DFT results

| Formula | Space group | System | Method | Temperature of its mean structure's first change of symmetry in dynamics under a potential corrected by DFT [K] |
|---|---|---|---|---|
| Sc$_2$NbAlC$_2$ (scandium niobium aluminum carbide) | P6$_3$/mmc, hexagonal | temperature: 1600 | PET-MAD corrected by r²SCAN, by heating in classical dynamics | 450 |